| Crystal | Symmetry | Case | Functional | Remark | Result |
|---|---|---|---|---|---|
| BaGa(100) surface | I4/mmm | 3.7 Å slab | DFT (PBEsol) | - | surface energy σ 0.71 J/m² |
| GaRhSb(110) surface | F-43m | 10.8 Å slab | PET-OMat-S (machine-learned potential) | - | surface energy σ 0.76 J/m² |
| Mo3NbS7Se | Cm | neutral V_Mo (next to 5 S and 1 Se), 24-atom host supercell | BEEF-vdW | doubtful: the cell, or its vacuum, may be too small for this result | average DOS within approximately ±0.4 eV of the Fermi level 0.443 states/eV per atom |
| ClLuO3Se(010) surface | Pnma | 10.2 Å slab | hybrid DFT (HSE06) | - | average nearest-neighbor distance ⟨dNN⟩ 1.931 Å; film thickness measured between the outermost atomic centers 9.310 Å; shortest nearest-neighbor distance 1.658 Å |
| S3Sn2Te | P3m1 | - | rev-vdW-DF2 | - | average DOS within approximately ±0.4 eV of the Fermi level 0.294 states/eV per atom |
| As4GaIn3(11-20) surface | P3m1 | 4.2 Å slab | DFT (r2SCAN) | - | surface energy σ 0.43 J/m² |
| In2Pt9W | P4/mmm | neutral Pt_In, 24-atom host supercell | TASK | - | average DOS within approximately ±0.4 eV of the Fermi level 0.595 states/eV per atom |
| AgHfZn(11-20) surface | P-6m2 | 6.8 Å slab | DFT (PBEsol) | - | work function φ 4.54 eV |
| NiRuW2 | - | (100) surface slab, thickness ≈ 8 Å, indexed as {110} in the underlying tetragonal cell, Rh substituted for the outermost Ni | DFT (PBEsol) | - | average nearest-neighbor distance ⟨dNN⟩ 2.619 Å; thickness t measured between outermost atomic centres 5.746 Å; nearest-neighbour distance from a substitution site to the rest of the slab 2.678 Å |
| Ga8Se5Te3 | Pm | - | HSE06+D3(BJ) | - | calculated widest gap in the density of states around EF 1.257 eV; calculated HOMO-LUMO gap 1.257 eV |
| Cu10HfZr5 | I4/mmm | - | MACE-MPA-0 (machine-learned potential) | - | formation enthalpy -0.12 eV/atom |
| Pt4Si4Ti3 | Immm | - | HISS | - | average DOS within approximately ±0.4 eV of the Fermi level 0.191 states/eV per atom |
| Ge4SiSn3 | Amm2 | neutral V_Sn (next to 2 Ge, 1 Si and 1 Sn), 32-atom host supercell | HSE12s | doubtful: a label or description may not fit the structure that was computed | average DOS within approximately ±0.4 eV of the Fermi level 0.175 states/eV per atom |
| Al4NP3(11-20) surface | R3m | 9.2 Å slab | DFT (PBEsol) | - | calculated energy gap 1.04 eV |
| As3Cd2KMg2 | R-3m | - | SOGGA | doubtful: it includes the strain energy of another functional's geometry | formation enthalpy -0.39 eV/atom |
| Au9BiIn3Sb2 | R3 | - | DFT (r2SCAN) | - | average DOS within approximately ±0.4 eV of the Fermi level 0.312 states/eV per atom |